Calculated properties

* monoclinic RbBeScO3 (space group P21/m): r2SCAN shifted to the HSE06 gap n∞ 1.74, electronic dielectric constant 3.04, refractive index at a wavelength of 589 nm 1.77, long-wavelength birefringence 0.087, birefringence at 589 nm 0.092, νd 46
* monoclinic KTlSiS3 (space group C2/m): r2SCAN+rVV10 shifted to the HSE06 gap n∞ 2.23, electronic dielectric constant 4.98, refractive index at a wavelength of 589 nm 2.35, long-wavelength birefringence 0.150, birefringence at 589 nm 0.188, νd 13